Calculated properties

| compound | case | theory | remark | electrostatic potential difference at s = 1.99 Å (top vacuum minus bottom vacuum) [V] | electrostatic potential difference at s = 2.31 Å (top vacuum minus bottom vacuum) [V] | electrostatic potential difference at s = 2.55 Å (top vacuum minus bottom vacuum) [V] |
|---|---|---|---|---|---|---|
| 2D In2Se3 (monolayer, structure type α-In2Se3) | uniform polarization reversal at fixed lattice, starting with the fourfold metal below and sixfold above, s is the path length over all atoms | r²SCAN+rVV10 | not checked against measurements | -0.56 | -0.30 | 0.00 |